Formula; Space group; Method; Gap slope with pressure [meV/GPa]; Theoretical gap slope with log volume [eV]; Theoretical least direct gap slope with log volume [eV]; Hydrostatic bulk modulus [GPa]
C16H10; P21/c; r2SCAN+rVV10; -172; 1.68; 1.73; 9.7